Simulation summary

| Crystal | Symmetry | System | Theory | Remark | Result | experiment |
|---|---|---|---|---|---|---|
| α′-CoFe | - | (001) in-plane biaxial strain of +2% | SevenNet-l3i5 (machine-learned potential) | - | softest optical mode frequency at q = 0 (negative if unstable) 169.2 cm^-1 | - |
| monoclinic barium lead zirconium oxide BaPbZr$_{2}$O$_{6}$ | Cm | - | SevenNet-l3i5 (machine-learned potential) | - | formation energy per atom -2.82 eV atom⁻¹ | - |
| hexagonal manganese diboride | P6/mmm | +2.25% [11$\bar{2}$0]/[0001] shear strain | DFT-LDA | not the ground state | magnetic moment 0.59 Bohr magnetons per atom | unstrained MnB2 (AlB2 type, P6/mmm): saturation moment per atom = 0.0833 μB (bulk magnetic measurements) |
| tetragonal Fe-Pd-Ni compound FePd$_{2}$Ni$_{3}$ | P4mm | - | GGA-PBEsol | - | mass per unit volume 10.21 g cm⁻³; ⟨d$_{NN}$⟩ 2.528 angstrom; lattice constant a 2.606 angstrom; length of lattice vector c 10.65 angstrom; average nearest-neighbor distance at the 12-coordinate Pd site 2.609 angstrom | - |
| tungsten molybdenum sulfide WMoS$_{6}$ | - | freestanding sheet | GGA-PBE | - | electronic density of states near the Fermi level (within about 0.2 eV) 0.366 states/eV per atom | - |
| trigonal hafnium titanium niobium nitride HfTiNbN$_{3}$ | P$\bar{3}$m1 | +3% uniaxial deformation along [0001] | DFT-LDA | - | electronic density of states near the Fermi level (within about 0.4 eV) 0.402 states/eV per atom | - |
| cubic Ti-Mg compound TiMg | Pm$\bar{3}$m | - | r²SCAN | without LO-TO splitting | highest-frequency Γ mode without LO–TO splitting 292 cm^-1 | - |
| hexagonal tin carbide | P6$_{3}$mc | - | GGA-PBEsol | - | V/N 15.9 Å^3/atom | - |
| monoclinic Ge2 O6 Ti1 | C2 | - | GGA-PBEsol | - | m$_{e}$* 1.30 mₑ | - |
| cubic barium titanate | - | (001) in-plane biaxial strain of -1% | B3LYP | - | calculated lowest direct bandgap 3.443 eV | unstrained BaTiO3 (Pm-3m): band gap = 3.41 eV (thermal gap from high-temperature equilibrium conductivity (above 600 C), conductivity minimum vs PO2) |
| orthorhombic As1 P1 Sn1 Zn1 | I2$_{1}$2$_{1}$2$_{1}$ | -1.5% uniaxial deformation along [001] | GGA-PBEsol | - | lattice constant a 5.740 angstrom; unit cell dimension b 5.767 angstrom; length of lattice vector c 11.35 angstrom; mass per unit volume 5.129 g cm⁻³; ⟨d$_{NN}$⟩ 2.425 angstrom; shortest As–X distance (X in the first shell) 2.443 angstrom | - |
| zirconium tin sulfide ZrSnS$_{4}$ | - | freestanding sheet | GGA-PBEsol | - | ionization potential 6.57 eV | - |
| hexagonal Ir-Co-Al compound Ir$_{2}$Co$_{3}$Al$_{5}$ | P$\bar{6}$m2 | - | DFT-LDA | - | electronic density of states near the Fermi level (within about 0.2 eV) 1.057 states/eV per atom; spin polarization around the Fermi energy 7.83 %; largest single-site spin moment (m$_{max}$) 1.401 μ_B | - |
| orthorhombic O6 Si2 Sn1 | C222 | at 3 GPa | r²SCAN | - | calculated bandgap energy 3.97 eV | - |
| monoclinic lanthanum yttrium nitride LaYN$_{2}$ | C2/m | - | GGA-PBE | - | V/N 16.7 Å^3/atom | - |
| Ba2NdSbO6 | R-3 | -1.2% uniaxial strain along [0001] | r²SCAN+D3(BJ) | 4f moments left out | largest single-site spin moment (m$_{max}$) 0.000 μ_B | - |
| tetragonal As2 S2 Sn1 Te2 | I$\bar{4}$m2 | cell parameters taken from SnIn$_{2}$S$_{2}$Te$_{2}$ | GGA-PBE | - | electronic density of states near the Fermi level (within about 0.2 eV) 0.678 states/eV per atom | - |
| cubic strontium zirconium titanium oxide Sr$_{2}$ZrTiO$_{6}$ | Fm$\bar{3}$m | cell parameters taken from Ba$_{2}$ZrTiO$_{6}$ | GGA-PBEsol | - | ⟨d$_{NN}$⟩ 2.170 angstrom; average nearest-neighbor distance at the 12-coordinate Sr site 2.881 angstrom | - |
| hexagonal Co-Pd compound Co$_{3}$Pd | P$\bar{6}$m2 | - | GGA-PBE | - | magnetic moment 1.34 Bohr magnetons per atom | - |
| CdZnSe2 | P3m1 | - | Stillinger-Weber (force field) | - | V/N 25.1 Å^3/atom | - |
| tetragonal strontium hafnium tin oxide Sr$_{2}$HfSnO$_{6}$ | I4/m | - | LDA+U | doubtful | m$_{e}$* 0.49 mₑ | - |
| scandium vanadium telluride ScVTe$_{10}$ | - | freestanding sheet | GGA-PBEsol | doubtful | workfunction 4.80 eV | - |
| monoclinic hafnium tantalum carbide HfTa$_{2}$C$_{3}$ | P2/m | - | GGA-PBE | - | electronic density of states near the Fermi level (within about 0.4 eV) 0.283 states/eV per atom | - |
| tetragonal strontium copper iron oxide Sr$_{3}$CuFe$_{2}$O$_{6}$ | P4/mmm | +0.75% uniaxial deformation along [100] | MACE-MPA-0 (machine-learned potential) | - | V/N 14.3 Å^3/atom | - |